ThY₇N₈ (P4₃32) | DFT-r2SCAN | net magnetization 0.00 μB/atom
Nb₃Zr₂Si₄ (P2₁/c) | DFT-r2SCAN | net magnetization 0.00 μB/atom